Computed values

| Formula | Space group | Theory | Depth of the other spin channel's band edge below the valence band maximum [eV] | Spin splitting between the conduction band edges [eV] |
|---|---|---|---|---|
| orthorhombic Ac3NpO7 | Cmcm | r2SCAN+U | 1.04 | 0.53 |
| monoclinic Sr2Ni(PO4)2 | P2_1/c | r2SCAN+U | 0.21 | 0.24 |
| Cd2FeNpO6 | P-1 | r2SCAN+U | 1.01 | 0.38 |
| triclinic K2NaGeF8 | P-1 | r²SCAN | 0.07 | 4.71 |
| monoclinic MnPO4 | C2/c | r2SCAN+U | 0.56 | 1.90 |
| C4H6EuN3O7 | P3221 | r2SCAN+rVV10 | 0.04 | 0.10 |
| RbNaPu2I8 | P2/m | r2SCAN+U | 0.34 | 1.75 |
| monoclinic Na2AcPuTe4 | P2/m | r2SCAN+rVV10 | 0.59 | 1.05 |
| rhombohedral SrPu(BO3)2 | R-3 | r2SCAN+U | 0.63 | 1.03 |
| tetragonal Cs2RbMnF6 | I4/m | r2SCAN+U | 2.25 | 2.04 |
| GdPdSbO6 | P312 | r²SCAN | 0.02 | 0.06 |
| BaPaBr6 | C2/m | r2SCAN+rVV10 | 2.15 | 0.46 |
| triclinic RaFe2F7 | P-1 | r2SCAN+U | 1.76 | 2.97 |
| triclinic ZnIn2VO6 | P1 | r2SCAN+U | 1.12 | 0.51 |
| monoclinic Cs2VH4F10 | P2_1/c | r2SCAN+U | 2.52 | 0.75 |
| orthorhombic Cs2CeAsS3Cl2 | Pnma | r2SCAN+rVV10 | 1.05 | 0.51 |
| monoclinic Cs3La2CeS6 | C2/m | r2SCAN+rVV10 | 2.02 | 0.04 |
| trigonal Rb3CeNb2O8 | P-3m1 | r2SCAN+U | 3.02 | 0.08 |
| monoclinic Tl2Ag2NpS4 | C2/m | r²SCAN | 0.26 | 0.68 |
| Rb3Ac3UTe8 | R-3m | r2SCAN+rVV10 | 0.52 | 1.01 |
| CaCo2Mn4O12 | P1 | r2SCAN+U+rVV10 | 0.45 | 0.53 |
| triclinic PaSe2BrCl | P-1 | r2SCAN+rVV10 | 1.53 | 0.37 |
| monoclinic Ce2Si2O7 | - | r2SCAN+U | 2.92 | 0.83 |
| Na3Sr2EuBiSb2 | Amm2 | r2SCAN+rVV10 | 0.77 | 0.25 |
| triclinic Cs2LiNp3S8 | P1 | r2SCAN+rVV10 | 0.73 | 1.07 |
| triclinic Ni(UO2)2(PO4)2·12H2O | P-1 | r2SCAN+U+rVV10 | 0.21 | 0.00 |
| monoclinic HgPuBr6 | C2/m | r2SCAN+rVV10 | 0.03 | 1.20 |
| triclinic Zn2Mn(PO4)2 | P-1 | r2SCAN+U | 1.07 | 0.06 |
| triclinic CuC10N2H6I4Cl2 | P-1 | r2SCAN+rVV10 | 0.13 | 1.64 |
| rhombohedral K2NaVI6 | R-3 | r2SCAN+U+rVV10 | 0.04 | 1.29 |
| NaMnF4 | P21/c | r2SCAN+U | 2.16 | 1.75 |
| ZnMn3O7 | R-3 | r2SCAN+U | 0.30 | 0.64 |